## Nb₆BiSb (Pm-3)
r2SCAN, at 300 K with vibrations results
vibrationally corrected r²SCAN volume at 300 K: 18.93 Å³ per atom

## Hg₂SiSF₆ (Fd-3m)
r2SCAN meta-GGA results
volume per atom: 14.4 Å³ per atom

## MnScTiO₅ (Cc)
r2SCAN+U results
formation energy: -3.05 eV atom⁻¹

## CoSnSi₂ (P-3m1)
r2SCAN meta-GGA results
volume per atom: 16.1 Å³ per atom